Calculations on one Cl atom on a free-standing h-BN sheet one atomic layer thick with a hole made by removing one six-membered ring, its 6 edge atoms each bearing a single H (transition-state structure for through-plane transport) with r²SCAN+rVV10 yield a max. harmonic vib. freq. of the guest (frozen host) of 152 cm⁻¹ and a 2nd largest harmonic wavenumber from the guest-only partial Hessian (sheet frozen) of 145 cm⁻¹.